DFT results

Crystal, Space group, System, Theory, Remark, Formation energy [eV atom⁻¹]
Sr₂Cu₃O₅ (strontium copper oxide), "Immm, orthorhombic", -, BEEF-vdW, doubtful: it includes the strain energy of another functional's geometry, -1.5
TaGe₂ (tantalum germanide), "I4/mmm, tetragonal", -, OFR2, -, -0.2
Sn₂Li₄S₅O, "Cm, monoclinic", -, HSE, -, -1.1
Cd₃MgSSe₃, "P3m1, trigonal", -, PET-OMat-S (machine-learned potential), -, -0.8
LaNiAl intermetallic, "P6̄m2, hexagonal", -, GGA-PBEsol, -, -0.4
Pb3Cd2S4Se, R3m, -, r²SCAN, doubtful: it includes the strain energy of another functional's geometry, -0.7
Ga₄SeS₃, "C2/m, monoclinic", "C2/m site ordering, fraction of unlike pairs = 50%", MACE-MPA-0+D3(BJ) (machine-learned potential), -, -0.7
Mn₅Au₇ intermetallic, "C2/m, monoclinic", -, r²SCAN, -, -0.3